compound & case & functional & remark & shortest Si-Ti bond length between adsorbate and surface [Å] & shortest H-Ti bond length between adsorbate and surface [Å] & largest Si-H bond length change, adsorbed minus free molecule [Å] & largest Si-Cl bond length change, adsorbed minus free molecule [Å] \\
\hline
SiH3Cl adsorbate on a clean TiSi2(001) substrate (C54 phase) & molecular adsorption, coverage 0.64 nm⁻² & r²SCAN+rVV10 & the thin slab distorts; the surface is metastable, as it has a lower form; at best metastable, as a reacted form is lower in r2SCAN+rVV10 & 2.60 & 1.84 & 0.241 & 0.072 \\